| formula | symmetry | theory | remark | formation energy referenced to the Cm phases of Ge2Sb2Se5 and Ge2Bi2Se5 [meV atom⁻¹] |
|---|---|---|---|---|
| Ge2BiSbSe5 | Cm | PBEsol | - | 2.141 |
| Ge4Bi3SbSe10 | Pm | LDA | doubtful: it includes the strain energy of another functional's geometry | 1.634 |
| Ge4BiSb3Se10 | Pm | LDA | doubtful: it includes the strain energy of another functional's geometry | 1.604 |